| Compound | Space group | Case | Theory | Remark | Result |
|---|---|---|---|---|---|
| CH₃-terminated Si(111) (one CH₃ per top-layer Si) | - | etch step (*Si)3Si(CH3) + HF(g) → (*Si)2SiF(CH3) + *SiH (HF breaking the Si-Si back bond), cell area 1.15 nm² | r2SCAN+rVV10 | its k-points omit Γ, so the gap may be too wide | calculated thin-slab energy gap before the reaction step, taking surface states into account 1.38 eV; calculated band gap of the thin slab at the transition state, including surface states 1.41 eV; calculated thin-slab energy gap with the products still on the surface, taking surface states into account 1.46 eV |
| cleavage of the acetylacetonate ligand from adsorbed AlH(acac) on Al/Ir-terminated IrAl(110) (both fragments remaining adsorbed) | - | acac: acetylacetonate | rev-vdW-DF2 | this method missed its lab check; a bond is so stretched that an adsorbate may be little more than its pieces; the saddle has no imaginary mode on a rigid slab; the surface itself rearranges; the barrier may be far too high, as the path may not begin at the reactant's lowest pose | forward activation barrier from the adsorbed reactant 1.96 eV |
| gaseous Os(OH)4 | - | name: tetrahydroxoosmium | ωB97M-V//ωB97X-D3(BJ) | - | Os 5d character of the excess-electron orbital in the relaxed anion 72 %; Os 6s character of the excess-electron orbital in the relaxed anion 26 %; r.m.s. radius of the attached electron's orbital in the geometry-optimised anion 1.4 Å |
| gas-phase oxidative addition Ru(CH3)Cp(CO) + HI → RuH(CH3)CpI(CO) | - | - | ωB97X-D3(BJ) | - | r(I···H) in the product (cleaved bond) 2.54 Å; MBO(I···H) for the cleaved bond in the product 0.04; new Ru–I bond length in the product 2.66 Å; Mayer bond order of the product's new ruthenium–iodine bond 0.90; new Ru–H bond length in the product 1.57 Å; Mayer bond order of the product's new ruthenium–hydrogen bond 0.76 |
| fluorinated α-Al2O3(0001), with 15.3 F per nm² | - | ligand transfer F* + Al(CH3)3 → CH3* + AlF(CH3)2, which hands CH3 to a top Al atom (originally bonded to 3 O and 3 F), 1.37 nm² cell | transition-state theory on rev-vdW-DF2//r2SCAN+rVV10 | r2SCAN+rVV10 missed its lab check on barriers; a surface atom is also pulled from its site; the products lie above the transition state | log10(k/s⁻¹) from the adsorbed state at 150 °C -3.5; log10(k/s⁻¹) from the adsorbed state at 250 °C -0.3; log10(k/s⁻¹) from the adsorbed state at 350 °C 1.9 |
| hydroxylated monoclinic HfO2(-111), with 2.3 terminal OH and 2.3 bridging OH per nm² | - | reaction O-H* + MoF6 → O-MoF5* + HF (first ligand exchange), 1.31 nm² cell | r2SCAN+rVV10 | not checked against measurements; other bonds change too | reactant adsorption energy (negative if bound) -2.90 eV; reaction energy with both reactants and products at infinite separation -2.73 eV; pre-desorption reaction energy, from separated reactants to adsorbed products -2.51 eV |
| Br + Bi system (two neutral atoms in free space) | - | lowest potential curve found, separated-atom asymptote set to zero | scalar-relativistic LDA | not checked against measurements | pair potential V(r) at r = 0.8 Å 665.3 eV; pair potential V(r) at r = 0.9 Å 410.8 eV; pair potential V(r) at r = 1 Å 259.0 eV |
| RuO(C₂H₄)F₃ on the (0001) surface of ruthenium | - | - | rev-vdW-DF2 | this method missed its lab check | ΔE_form, energy zero set by solid Ru and CH₄, HF, H₂O and H₂ gases 1.42 eV |
| the gas-phase reaction TiCl3(iPr-amd) → TiCl3 + iPr-amd | - | iPr-amd: N,N'-diisopropylacetamidinato | r2SCAN-D4//PBE0-D3(BJ) | not checked against measurements | BDE_298 349.1 kJ/mol |
| solution-phase oxidation by HO₂⁻ of the Si–Si linkage in Si(SiH₃)F₂–SiH₃ (a cluster mimicking silicon, with water as solvent) | - | explicit solvation by 3 extra waters, 1 molar etchant, oxidation in more than one elementary step | ωB97M-V/C-PCM//B3LYP-D4 | this method missed its lab check; the change with temperature is unreliable | per-bond log10 TST rate (rate in s⁻¹) for 1 M etchant at T = 80 °C 8.2 |
| zinc interstitial in amorphous ZrO₂ | - | charge q = +2, E_F − E_VBM = E_g/2, mean of the per-cell minimum-energy sites | DD-PBE0 on r2SCAN geometries | not checked against measurements; a learned potential made the glass | solution energy relative to a free Zn atom -2.62 eV |
| Rh | Fm3̄m, #225 | (111)[11̄0] shear loading, all other σ_ij = 0 | r2SCAN | - | length of the most stretched Rh–Rh bond at 14% shear strain 2.887 Å; length of the most stretched Rh–Rh bond at 17.5% shear strain 2.958 Å |
| BaPb | Cmcm | r2SCAN structure, axes c < a < b | HSE06 | - | ballistic conductance per unit area across the (001) plane 0.155 ×10¹⁵ S/m²; ballistic conductance per unit area across the (100) plane 0.122 ×10¹⁵ S/m²; ballistic conductance per unit area across the (010) plane 0.0594 ×10¹⁵ S/m²; ballistic conductance per unit area across the (110) plane 0.117 ×10¹⁵ S/m²; ballistic conductance per unit area across the (101) plane 0.148 ×10¹⁵ S/m²; ballistic conductance per unit area across the (011) plane 0.146 ×10¹⁵ S/m² |
| gas-phase dissociative electron attachment e⁻ + RhCp(C2H4)2 → RhCp(C2H4)⁻ + C2H4 | - | - | PBE0-D3(BJ)//ωB97X-D3(BJ) | not checked against measurements | thermochemical threshold E_th(0 K) 0.73 eV |
| Nb(110) with 3.3×10¹⁴ cm⁻² F adsorbed on the terrace | - | etch step *NbF4 + *F → NbF5(g) (the Nb is an adatom, and takes F from the terrace), 1.23 nm² supercell | rev-vdW-DF2//r2SCAN+rVV10 | not checked against measurements | net reaction energy after product desorption 3.38 eV; reaction energy to the adsorbed products, before desorption 0.73 eV; energy of the desorbed gaseous product relative to its adsorbed state 2.65 eV |
| initially bare NiAl(110), after adsorbing 13.0 Br per nm² | - | removal of one surface atom as AlBr3(g), 0.92 nm² cell | RPBE//r2SCAN+rVV10 | not checked against measurements; a rebuilt layer, which a real surface needn't reach; an upper bound | removal energy at the easiest site found, with any ligands taken from the surface -0.29 eV |
| Zn-site Ge with added H close to the a-Al₂O₃/a-InGaZn₄O₇ interface | - | within non-crystalline InGaZn₄O₇, 2.3 Å from interface no. 1 | TASK | one site in one model; shallow levels aren't counted; includes a wider rearrangement of the stack; its depth differs with its charge | q(E_F = E_VBM), a-InGaZn₄O₇ 3 e; q at E_F = E_CBM of amorphous InGaZn₄O₇ 1 e |
| P segregant at the Ta-terminated Cu(111)/WC-type TaN(0001) coincidence interface | - | solute coverage 1 atom per 0.66 nm², 4:3 coincidence cell, 30° rotation, TaN strained -0.6% and -0.6% | PBEsol | the same calculation in r2SCAN missed its lab check; an idealized interface, with no sites tried inside the TaN; the conductor would break within itself first | free-surface minus interface segregation energy per solute atom (Rice-Wang, negative = embrittling), with the solute on the TaN fracture surface -1.56 eV |
| amorphous In-Zn-O with In:Zn = 1:3 | - | O atom (bonded to 1 In and 3 Zn; to 2 In and 2 Zn without the defect; 3.49 Å from the defect) at interstitial H (charge +1; as a hydroxyl; nearest metals Zn at 2.3 Å, In at 2.5 Å, Zn at 2.7 Å, Zn at 2.7 Å and Zn at 2.8 Å) | r2SCAN | not checked against measurements; a learned potential made the glass; includes a lasting rearrangement of the glass; without the cell's charged background, about 0.2 eV higher per unit of positive charge; with the core hole its sign may differ | initial-state chemical shift of the O 1s binding energy from its mean in the defect-free film -0.65 eV; initial-state contribution to the O 1s binding energy shift, referenced to the same atom with no defect present -0.55 eV |
| amorphous InGaZnO₄ (a-InGaZnO₄) | - | Zn atom (neighbours O at 1.92, 1.93 and 2.02 Å; H at 1.87 Å; nearest metal Ga at 2.93 Å; 1.87 Å from the defect) at an O vacancy holding one H (charge +1; as H on metal; the missing O was bonded to 2 In and 2 Zn; nearest metals Zn at 1.9 Å, In at 2.0 Å, In at 2.4 Å, Zn at 2.5 Å and Zn at 3.8 Å) | r2SCAN | not checked against measurements; a learned potential made the glass; without the cell's charged background, about 0.2 eV higher per unit of positive charge; with the core hole its sign may differ | initial-state chemical shift of the Zn 1s binding energy from its mean in the defect-free film 0.52 eV; initial-state contribution to the Zn 1s binding energy shift, referenced to the same atom with no defect present 0.80 eV |
| isolated Pt atom on defective free-standing ML 1H-MoTe₂ (one V_Te, upper Te sublayer) | - | - | r2SCAN+rVV10 | this method missed its lab check | maximum binding energy over all sites, relative to the free atom (positive = bound) 6.30 eV; energy at the penetration transition state, referenced to the free atom -3.03 eV; energy at the most stable site relative to bulk Pt -0.19 eV; transition-state energy of through-layer migration, bulk platinum as reference 3.08 eV; lowest-energy-site energy with respect to an adatom on the pristine monolayer -2.67 eV; energy relative to an adatom on the pristine sheet at the transition state for passing through 0.60 eV |
| the reaction Mo(CO)6* → Mo(CO)5* + CO* on Mo(110) precovered with 4.6 NH per nm² | - | 1.75 nm² cell | harmonic transition-state theory on r2SCAN+rVV10//rev-vdW-DF2 | the same calculation in rev-vdW-DF2 missed its lab check on clean surfaces' barriers; no saddle, as the path falls straight to the products; may be too fast, as any rise to the separated fragments isn't counted | decadic logarithm of the forward rate coefficient in s⁻¹ at 200 °C 11.7; decadic logarithm of the forward rate coefficient in s⁻¹ at 300 °C 12.0; decadic logarithm of the forward rate coefficient in s⁻¹ at 400 °C 12.2; decadic logarithm of the reactive sticking coefficient at 300 °C in the absence of blocking by the layer 0.0 |
| α-Ge | - | substitutional S impurity, spin-polarized, total moment 0 μB at charge state +2 and 1 μB at charge state +1 | DD-r2SCAN | such values missed their lab check | vertical PL energy, conduction band electron captured by the defect at q = +2 0.49 eV; vertical excitation energy from the defect level to the CBM, initial charge state +1 0.54 eV; vertical emission energy for recombination of a valence band hole with the defect in charge state +1 0.16 eV; E_abs for hole photoemission to the valence band from q = +2 (vertical) 0.21 eV |
| NH adsorbed on PtSi(011) with Si termination (axes b < a < c) | - | supercell area of 1.58 nm² | optB88-vdW//rev-vdW-DF2 | not checked against measurements; the surface itself rearranges; at best metastable in rev-vdW-DF2; lies above a mixture of thinner and denser layers in rev-vdW-DF2; may be far too high, as forms that rebuild the surface were set aside | adlayer formation energy per adsorbate at 12.7/nm², with gaseous NH₃ and H₂ as reference states 0.35 eV |
| tetragonal (P42/nmc) Hf0.5Zr0.5O2 with Mg on 6.25% of the cation sites and compensating vacancies on 3.12% of the O sites | - | clamped to the polar phase's (111) plane at 0% biaxial strain, in its own lowest orientation, one quasi-random Hf15Zr15Mg2O62 cell | HSE06 on r2SCAN+rVV10 geometries | not checked against measurements; the tetragonal cell is distorted, and is tetragonal only on average | calculated energy gap (counting any defect levels) 5.77 eV |
| Ag + Tl system (two neutral atoms in free space) | - | lowest potential curve found, separated-atom asymptote set to zero | scalar-relativistic PBE0 | not checked against measurements; lacks spin-orbit coupling, which matters here | pair potential V(r) at r = 1.2 Å 136.5 eV; pair potential V(r) at r = 1.3 Å 89.92 eV; pair potential V(r) at r = 1.4 Å 58.94 eV; pair potential V(r) at r = 1.5 Å 38.17 eV; pair potential V(r) at r = 1.6 Å 24.56 eV; pair potential V(r) at r = 1.8 Å 9.321 eV |
| hexagonal Ta₂N | P3̄1m, #162 | - | RPBE//rev-vdW-DF2 | not checked against measurements | ΔG_f(200 °C) from Ta(s) and N₂(g, 1 bar), harmonic approximation -0.614 eV per atom; ΔG_f(300 °C) from Ta(s) and N₂(g, 1 bar), harmonic approximation -0.579 eV per atom; ΔG_f(400 °C) from Ta(s) and N₂(g, 1 bar), harmonic approximation -0.544 eV per atom |
| a free-standing (001) film of 6 cation layers cut from polar orthorhombic (Pca21) HfO2 | - | polar axis c, 1×2 cell, with 2 × (OH⁻ added on the positive face and H⁺ added on the negative face), doped with 1 Si for Hf per 52 Å² cell, dopants in the outermost cation layer at the polarization's negative face | r2SCAN+rVV10 | not checked against measurements; includes a lasting rearrangement of the host; sensitive to the arrangement of H | change in E_vac(positive polar face) − E_vac(negative polar face) due to doping -1.48 eV |
| quartz (SiO₂) | P3₂21, #154 | H interstitial paired with Mg on the Si site, spin-polarized, total moment 1 μB at charge state 0 and 0 μB at charge state -1 | HISS | such values missed their lab check | vertical PL energy, conduction band electron captured by the defect at q = 0 4.57 eV; vertical excitation energy from the defect level to the CBM, initial charge state -1 7.85 eV; vertical emission energy for recombination of a valence band hole with the defect in charge state -1 1.13 eV; E_abs for hole photoemission to the valence band from q = 0 (vertical) 4.40 eV |
| amorphous In-Ga-Zn-O (In:Ga:Zn = 3:1:2) | - | Zn atom (bonded to 5 O; to 3 O without the defect; 3.79 Å from the defect) at interstitial H (charge +1; as a hydroxyl; nearest metals Zn at 2.4 Å, In at 2.7 Å, In at 2.7 Å, In at 2.7 Å and Ga at 3.4 Å) | r2SCAN | such values missed their lab check; a learned potential made the glass | C_Q(⁶⁷Zn) -38.4 MHz; quadrupolar asymmetry 0.74 |
| amorphous In-Ga-Zn-O (In:Ga:Zn = 5:1:6) | - | Zn atom (neighbours O at 1.87, 1.91, 1.94 and 2.07 Å; H at 1.76 Å; nearest metal Zn at 2.79 Å; 1.76 Å from the defect) at interstitial H (charge 0; as H on metal; nearest metals Zn at 1.6 Å, Zn at 1.8 Å, Zn at 2.4 Å, Zn at 3.2 Å and Zn at 3.3 Å) | r2SCAN | a learned potential made the glass; the structure isn't a minimum in HSE06; this form is never the stable one in HSE06 | s-like net spin within the atom's PAW radius -0.013 electrons; p-orbital spin population in the atom's PAW sphere -0.014 electrons; spin-up minus spin-down d occupation in the atom's PAW sphere 0.139 electrons |
| dissociative attachment process e + C₂F₅Cl → F⁻ + CF₂ClCF₂ in the gas phase | - | parent molecule: chloropentafluoroethane | PBE0-D3(BJ)//ωB97X-D3(BJ) | not checked against measurements | thermochemical threshold E_th(0 K) 1.90 eV |